Computed values

1. NaLi2Nb3Rh3In3 (Imm2): BLYP (remark: doubtful: it includes the strain energy of another functional's geometry) formation energy from the elements -0.21 eV per atom